DFT results

* Zr₆C₅ (#12): GGA-PBEsol density 6.57 g/cm3, energy above the convex hull of competing phases -14 meV atom⁻¹, N(E_F) 0.25 per eV per atom
* V₃Mg₂O₉ (#9): r2SCAN+U site magnetic moment (max.) 0.69 μB, saturation magnetization 0.00 T, energy advantage of parallel spin alignment over the best alternative arrangement -2 meV per magnetic atom
* V₅C₂ (#12): r²SCAN density 5.85 g/cm3, energy above the convex hull of competing phases 61 meV atom⁻¹, atomisation energy per atom 5.94 eV atom⁻¹, N(E_F) 0.52 per eV per atom
* Hg₂CuBS₄ (#82): r²SCAN lowest formation energy of an A_B + B_A antisite defect pair 0.37 eV